Calculated properties

Task: estimate the RPBE result for self-diffusion of Al along the fcc Al Σ9[11̄0](221) STGB (remark: the same calculation in r2SCAN missed its lab check).
Answer: migration barrier of the Al vacancy (along [1-10]) 0.25 eV, migration barrier of the Al vacancy (along [11-4]) 0.25 eV, migration barrier of the Al self-interstitial (along [1-10]) 0.22 eV and migration barrier of the Al self-interstitial (along [11-4]) 0.31 eV